When hexagonal Ru₉Ni (space group P-6m2) is calculated with hybrid DFT (HSE06), the density of states within about 0.2 eV of the Fermi energy is 0.588 states/eV per atom. We ran DFT (PBEsol) on trigonal Co₄CuIn₃ (space group P3m1) and found that its net spin moment is 0.68 μB/atom. We ran HSE06+D3 on C5H9NO6S (space group P-1) (+3% uniaxial strain along [001], other dimensions held) and found that its computed band gap is 4.65 eV. We ran DD-RSH-CAM+SOC on orthorhombic NaAs₃O₄Br₂ (space group Amm2) and found that its computed band gap is 2.46 eV. When TaGeAs (space group P4/nmm) is calculated with DFT (r2SCAN), the E_f is -0.39 eV per atom. We ran DFT (PBEsol) on tetragonal Fe₄Al₃ (space group I4/mmm) and found that its E_f is -0.23 eV per atom. When Cr3Si-type Mo₃Al (+2.25% (111) biaxial strain) is calculated with rev-vdW-DF2 (remark: doubtful: the average over energy may be far from the value at the Fermi level itself, and can even change the other way), the density of states within about 0.2 eV of the Fermi energy is 0.481 states/eV per atom. We ran MACE-MPA-0 (machine-learned potential) on MoMnCoZn (space group F-43m) (remark: without LO-TO splitting) and found that its highest phonon wavenumber at q = 0 (without LO–TO splitting) is 223 cm⁻¹. When Ge2MoTe4 (space group C2/m) is calculated with DFT (LDA) (remark: doubtful: it relaxed to a cell whose proportions differ from the given one's by over 8%), the E_f is 0.05 eV per atom. We ran vdW-DF2 on Zn4C (space group Pm-3m) and found that its average volume per atom is 16.9 Å3/atom. We ran PET-OMAD-S (machine-learned potential) on rhombohedral thallium arsenic selenide (Tl₃AsSe₃) (space group R3m) (uniaxially strained by +0.75% along [1-100]) and found that its total energy per atom referenced to zero strain is 0.048 meV/atom and its uniaxial normal stress (compression negative) is 0.084 GPa. We ran BEEF-vdW on La3BiSe2 (space group P-3m1) (+1.5% biaxial strain in the (0001) plane) and found that its average volume per atom is 32.1 Å3/atom. When monoclinic MnPt₂Co₃ (space group C2/m) (uniaxially strained by +0.75% along [010]) is calculated with DFT (r2SCAN), the density of states within about 0.2 eV of the Fermi energy is 0.688 states/eV per atom, the spin polarisation of the electronic states near the Fermi level is -54.55 % and the maximum local spin moment is 3.814 μB. We ran DFT (r2SCAN) on trigonal CuMoF₆ (space group P-3) (remark: doubtful: it includes the strain energy of another functional's geometry) and found that its energy per atom referenced to the R-3 atomic arrangement is 173.3 meV/atom. When Ti2Co4GaAl (space group P4/mmm) is calculated with PBEsol+DMFT, the maximum long-time d-shell magnetic moment in the paramagnetic phase is 0.292 μB, the largest unscreened (instantaneous) d-shell local moment is 1.595 μB and the quasiparticle mass renormalization is 1.555. When orthorhombic NaEuAg₂Cu₂Ge₄ (space group C222) is calculated with DFT (r2SCAN), the transverse wave speed cT in a polycrystalline solid is 2.087 km/s and the Debye temperature from elastic constants is 260.5 K. When orthorhombic Rb₂Ag₂HfSe₄ (space group C222) is calculated with DFT (PBEsol), the strong-absorption onset (α = 10 μm⁻¹) is 2.739 eV, the R at 589 nm is 23.16 %, the index of refraction n for 589 nm light is 2.851, the extinction coefficient at 589 nm is 0.110, the index of refraction n for 193 nm light is 1.986 and the extinction coefficient at 193 nm is 1.461. When SrCu (space group Pm-3m) is calculated with DFT (LDA), the computed band gap is 0.00 eV. When monoclinic ordered CdS₀.₅Se₀.₂₅Te₀.₂₅ (space group C2) is calculated with hybrid DFT (HSE06), the E_f is -0.69 eV per atom. When orthorhombic ScMnGe (space group Pnma) is calculated with DFT (PBEsol) (remark: not the ground state), the computed band gap is 0.00 eV. We ran PET-MAD-S 1.6 (machine-learned potential) on trigonal ordered In₀.₅Al₁.₅NP (space group P3m1) (remark: without LO-TO splitting) and found that its highest phonon wavenumber at q = 0 (without LO–TO splitting) is 708 cm⁻¹. When tetragonal K₂LaNb₅O₁₅ (space group P4/mbm) is calculated with hybrid DFT (HSE06), the computed minimum vertical band gap is 3.708 eV and the mh* (harmonic average over directions) is 2.019 m0. When BaSr3Zr4O12 (space group P-42m) is calculated with DFT (r2SCAN), the E_f is -3.63 eV per atom. When cubic RbKNaCuF₆ (space group F-43m) is calculated with SOGGA, the average volume per atom is 14.3 Å3/atom.